Computed values

HSE06 run on galena (PbS) (Fm-3m), Sb substituting for S, 25% Sb finished: calculated occupied-unoccupied gap = 0.000 eV
r²SCAN+SOC run on gamma-Nb4N3 (I4/mmm), Hf substitutional on Nb (Hf_Nb) (5-fold site), 1 in 20 finished: density of states within about 0.4 eV of the Fermi energy = 0.382 states/eV per atom
r²SCAN+SOC run on tetragonal PdHf2Sb3 (P-4m2), Au substitutional on Pd (Au_Pd), 1 in 4 (remark: doubtful: it includes the strain energy of another functional's geometry) finished: substitution energy E_sub = 0.3 eV
HISS run on tetragonal Ga2Pt4Sr (P42/mnm), neutral Sr monovacancy (V_Sr), 28-atom cell finished: density of states within about 0.4 eV of the Fermi energy = 0.278 states/eV per atom
r²SCAN run on monoclinic NbCaSi2O7 (C2) finished: density of states within about 0.4 eV of the Fermi energy = 0.470 states/eV per atom
HSE06 run on orthorhombic InRbPo (Cmcm), (001) surface plane, 8.3 Å film finished: IP = 3.7 eV
PBEsol run on hexagonal Nb2ScB6 (P6/mmm), (10-10) surface plane, 13.9 Å film finished: work function Φ = 4.9 eV
optB88-vdW run on monoclinic palladium(II) selenite (C2/m) (remark: doubtful: differences from other cells or methods may come from unequal k-meshes, smearings or other settings) finished: mh* (harmonic average over directions) = 2.959 m_0
r²SCAN-L run on orthorhombic WPuC2 (Pnma) finished: density of states within about 0.4 eV of the Fermi energy = 0.717 states/eV per atom, maximum site-projected spin moment = 3.889 μ_B
PBEsol run on Cu2HgSiS2Se2 (Fmm2), (110) surface, 5.6 Å film finished: IP = 5.7 eV
vdW-DF2 run on tetragonal Cu3PdLa2As4 (P-4m2), neutral interstitial O atom (O_i), 30-atom cell finished: density of states within about 0.4 eV of the Fermi energy = 0.311 states/eV per atom
r²SCAN run on hexagonal AlRuZr4C2 (P-6m2), (11-20) surface plane, 6.5 Å film finished: surface energy γ = 1.9 J/m2
r²SCAN+rVV10 run on orthorhombic Mo2SSe3 (Pmm2), Fe substitutional on Mo (Fe_Mo) (site 3 of 4), 1 in 8 finished: unit cell dimension a = 3.270 Å, unit cell dimension b = 12.87 Å, cell parameter along the c axis = 5.688 Å, mean dopant–neighbour distance over the 6 closest atoms = 2.435 Å, lattice volume change on a per-atom basis = -0.383 %
r²SCAN run on monoclinic Ga7InN7As (Pm), neutral N monovacancy (V_N) (site 3 of 7), 32-atom cell, from the pure elements finished: defect formation energy = 1.9 eV
r²SCAN-L run on tetragonal Al3Ag5 (P-4m2), Ga substitutional on Al (Ga_Al) (next to 8 Ag and 4 Al), 1 in 12 finished: density of states within about 0.4 eV of the Fermi energy = 0.284 states/eV per atom
EAM (force field) run on NiAgCu2 (R3m) finished: lowest Γ-point phonon frequency excluding acoustic modes (imaginary reported as negative) = 32.07 1/cm